Within PET-OMAD-S (machine-learned potential), RuPt$_2$Ni (space group P4/mmm) is found to have a lowest optical phonon at the zone centre (negative if imaginary) of 108.5 cm⁻¹.
Sr$_2$TiNbO$_6$ (space group P4/mmm) was studied in PBEsol, where its density equals 5.501 g/cm³, its mean distance to the nearest neighbour equals 2.124 Å, its lattice constant a equals 3.963 Å, its lattice constant c equals 7.919 Å and its mean distance from the Ti site to its 6 nearest neighbours equals 1.977 Å.